Computed values

amorphous SiO2 with 4.1 OH per nm², etch step (*O)2Si(OH)2 + HCl(g) → (*O)SiCl(OH)2 + *OH (HCl breaking the Si-O back bond), at a site where one Si atom starts bonded to O at 1.60, O at 1.63, O at 1.64, O at 1.64 Å, 1.45 nm² cell
functional: r²SCAN+rVV10
remark: one patch of a glass that a learned potential made; one site of one small amorphous model; the surface is metastable, as it has a lower form
atomic charge of the reacting O atom at the transition state from Bader analysis: -1.49 e
atomic charge of the reacting Si atom at the transition state from Bader analysis: 3.25 e
atomic charge of the reacting Cl atom at the transition state from Bader analysis: -0.75 e
atomic charge of the reacting H atom at the transition state from Bader analysis: 0.64 e